## Al2Se3 (space group P1)
HSEsol results
calculated minimum direct energy gap: 3.01 eV
mass density: 3.94 g/cc
experimental value: Al2Se3 (wurtzite, P63mc): band gap 3.1 eV (298 K); Al2Se3 (α): density 3.91 g/cm³

## AsAu2Cs (space group Fd-3m)
HSEsol results
calculated minimum direct energy gap: 1.85 eV
mass density: 6.00 g/cc
formation energy ΔE_cp relative to the most competing phases: 114 meV per atom

## LuSbTe (space group P4/nmm)
r2SCAN+rVV10 results
average volume per atom: 27.1 A^3/atom

## Cs3AuC4 (space group R-3m)
HSE06 results
net magnetization: 0.00 Bohr magnetons per atom

## Ga2GeV5 (space group I4/mcm), spin-restricted
PBE results
average volume per atom: 14.0 A^3/atom

## As2Hf6Pt (space group P-62m)
r2SCAN results
average volume per atom: 19.4 A^3/atom

## ordered Ba0.5Sr0.5PtAs (space group P63/mmc)
r2SCAN results
formation energy per atom: -1.14 eV/atom

## CoF6LiPd (space group P-31c)
PBE results
average volume per atom: 11.5 A^3/atom